compound & system & functional & remark & result \\
\hline
V_In with 2 added H near the a-HfO₂/a-In₂O₃ interface & 3.0 angstroms inside the In₂O₃ (amorphous) from interface 1 & DFT-HSE06 & one site in one model; includes a wider rearrangement of the stack; a broken-symmetry spin state; not checked against measurements & −ΔE for the capture of 2 free H atoms, with q = +2 before and after capture 8.32 eV \\
an O vacancy with added 2 H near the interface of orthorhombic Hf0.5Zr0.5O2(100) on amorphous SiO2 & 1.8 Å into the orthorhombic Hf0.5Zr0.5O2 from interface 1 & HISS & one site in one model; not checked against measurements & −ΔE for the capture of 2 free H atoms, with q = +1 before and after capture 3.70 eV; −ΔE for the capture of 2 free H atoms, with q = 0 before and after capture 6.04 eV; −ΔE for the capture of 2 free H atoms, with q = -1 before and after capture 6.23 eV; −ΔE for the capture of 2 free H atoms, with q = -2 before and after capture 6.09 eV; binding energy (positive if bound) relative to 2 free H atoms (Fermi level at the CBM of orthorhombic Hf0.5Zr0.5O2) 6.09 eV \\
O vacancy with added 2 H near the interface of SiO2 on Si(001) (model 2) & 5.2 angstroms inside the SiO₂ (amorphous) from interface 1 & HISS & one site in one model; not checked against measurements & −ΔE for the capture of 2 free H atoms, with q = 0 before and after capture 6.16 eV; E_b(2 H), free-atom reference, positive if bound, E_F at E_V(Si) 6.16 eV; energy released on binding 2 free H atoms, E_F at mid-gap of Si 6.16 eV; E_bind (positive = bound) referenced to 2 H atoms in vacuum, E_F = E_C of Si 6.16 eV \\
V_S + 2H defect close to the a-SiO₂/1L-MoS₂ interface & distance to interface 1 = 1.5 Å, in 1L-MoS₂ & HISS & one site in one model; not checked against measurements & −ΔE for the capture of 2 free H atoms, with q = +1 before and after capture 5.93 eV; −ΔE for the capture of 2 free H atoms, with q = 0 before and after capture 4.89 eV; binding energy (positive if bound) relative to 2 free H atoms (Fermi level at the VBM of monolayer MoS2) 6.18 eV; binding energy (positive if bound) relative to 2 free H atoms (Fermi level at mid-gap of monolayer MoS2) 4.89 eV \\